Computed values

Si₂GeC [P6₃mc] was studied in SevenNet-0 (machine-learned potential) (remark: doubtful: it relaxed to a cell whose proportions differ from the given one's by over 8%), where its energy of mixing from SiC and SiGe in the P63mc structure equals 379.3 meV/atom.
Within LDA, Si₄GeC₃ [P3m1] (remark: doubtful: the cell and its end members may not have kept one structure) is found to have an energy of mixing from SiC and SiGe in the P63mc structure of 245.3 meV/atom.